NaSrAgC4 in #160 / HSE06 with spin-orbit coupling / difference between the direct and fundamental band gaps (HSE06+SOC) 0.15 eV / SOC-induced band gap narrowing (HSE06) 0.02 eV
Ba3Hf2O7 in #139 / HSE06 with spin-orbit coupling / difference between the direct and fundamental band gaps (HSE06+SOC) 0.03 eV / SOC-induced band gap narrowing (HSE06) 0.04 eV
HgAs2O6 in #162 / HSE06 with spin-orbit coupling / difference between the direct and fundamental band gaps (HSE06+SOC) 0.87 eV / SOC-induced band gap narrowing (HSE06) 0.06 eV
InAlPoTe4 in #82 / HSE06 with spin-orbit coupling / difference between the direct and fundamental band gaps (HSE06+SOC) 0.31 eV / SOC-induced band gap narrowing (HSE06) 0.44 eV